DFT results

With HSE, we obtain for a defect pair of a N-on-O substitution and a N-on-O substitution (N_O–N_O) in ferroelectric orthorhombic hafnium oxide (most favourable atomic arrangement for each defect charge) (remark: the supercell may bias an open shell's anisotropy; not checked against measurements) a change in formation energy per unit tensile biaxial strain in the (001) plane for charge state +3 with the Fermi level at the valence band maximum of -267 meV/% and a formation energy change per unit tensile strain under [100] uniaxial stress, q = +3, EF at the valence band maximum of -139 meV/%.